{"formula": "HfSr2S4(100) surface", "sg": "Pbam", "case": "14.6 Å film", "xc": "HSE", "average nearest-neighbour interatomic distance [Å]": 2.636, "slab thickness between the outermost nuclei [Å]": 13.98, "minimum atomic pair distance r_min [Å]": 2.390}
{"formula": "Hf5In3", "sg": "Cmmm", "case": "neutral In vacancy (next to 8 Hf and 4 In), 32-atom cell", "xc": "HSE", "density of electronic states g(E) within roughly 0.4 eV on either side of the Fermi level [states/eV per atom]": 0.605}
{"formula": "PdNi2Sn4", "sg": "C2/m", "xc": "HSE12s", "density of electronic states g(E) within roughly 0.2 eV on either side of the Fermi level [states/eV per atom]": 0.284}
{"formula": "Co3Si", "case": "(100) surface slab, about 8 Å thick, with Ni for the outermost Co", "xc": "r²SCAN", "remark": "doubtful", "work function Φ [eV]": 4.9}